Calculations on the (10-11) face of zinc tungsten nitride (ZnWN2) in P6_3mc (terminated by W over N and, on the other side, terminated by W over Zn) with r2SCAN yield an averaged surface energy E_surf of 2.46 J m-2 and an azimuthally averaged mean surface stress (tensile > 0) of 3.0 N/m.
Calculations on the Sb_{Se} defect in Ba2P2Se6 (barium hexaselenohypodiphosphate) in P2_1/c (atomic position 4e: 0.33, 0.52, 0.26) with r2SCAN+rVV10 with HSE06 band edges yield a zero-phonon line energy E_ZPL for capture of an electron by the defect with charge 0 of 1.74 eV, a relaxation energy for electron capture in charge state 0 of 0.33 eV, an avg. phonon energy (e⁻ capture at q = 0) of 26 meV, a HR factor S, lower limit (e⁻ capture, charge state 0) of 12.7, a classical nonradiative multiphonon (NMP) barrier for electron capture in charge state 0 of 1.53 eV and a peak photon energy emitted if electron capture by the 0 charge state is radiative of 1.41 eV.